According to SevenNet-l3i5 (machine-learned potential), ZrSrBa₅O₈ in Immm has an incompressibility of 72 GPa.

At the SevenNet-l3i5 (machine-learned potential) level, Ni₄CuTi in R3m shows an incompressibility of 220 GPa.

At the PET-OMAD-S (machine-learned potential) level, CuTiHf₅Te₂ in Amm2 shows an incompressibility of 122 GPa.

At the PBEsol level, Cu₇Ni₂ in P6̄2m shows an incompressibility of 178 GPa.

According to EAM (force field), AlWMo₄ in C2/m has an incompressibility of 212 GPa.

According to SevenNet-0 (machine-learned potential), SrPtCuAl5 in Imm2 has an incompressibility of 82 GPa.

According to r2SCAN, PbCsI₂Br in Cmc2₁ has an incompressibility of 15 GPa.

At the PET-MAD-S 1.6 (machine-learned potential) level, AlCu₂IrSc₄ in R3̄m shows an incompressibility of 90 GPa.

According to PBEsol, NiCo₈Fe₂Mn in Cmm2 (remark: doubtful) has an incompressibility of 210 GPa.

At the GFN1-xTB (tight binding) level, AgCuBeCl₄ in I4̄ shows an incompressibility of 30 GPa.

At the HSE06 level, CuLaSTe in P2₁/c shows an incompressibility of 64 GPa.

At the MACE-MPA-0 (machine-learned potential) level, Cu₄Ag₂Ni in R3m shows an incompressibility of 118 GPa.